Simulation summary

Compound; Symmetry; Case; Method; Cell spin magnetic moment [μ_B]; Largest single-site spin moment (m_max) [μ_B]
MgLa2GeO6; R-3; C substituting for O, 16.7% C; DFT-LDA; 1.999; 0.734
BiCu₂KCl₆; R3̄, rhombohedral; neutral Bi monovacancy, 40-atom cell; PBEsol+D3; 3; 0.313
PtCuF₆; P1̄, triclinic; Cu-site Cr (site 1 of 2), 1 in 6; B3LYP; 7; 2.815
SiO2; C2/c; Re substituting for Si (site 1 of 2), 1 in 18; r²SCAN+rVV10; 1; 0.517